First-principles data

Crystal & Symmetry & Case & Functional & Volume [Å³/atom] \\
\hline
tetragonal Sc3Co2Ga & P4/mmm, #123 & - & r2SCAN & 17 \\
orthorhombic Ba2PbF6 & Immm, #71 & - & WC & 19 \\
rhombohedral SnGe4Se4Te & R3m, #160 & -1.5% (0001) biaxial strain & HSE06 & 25 \\
tetragonal TiRu4Zn2Ge & P4/mmm, #123 & - & rSCAN & 14 \\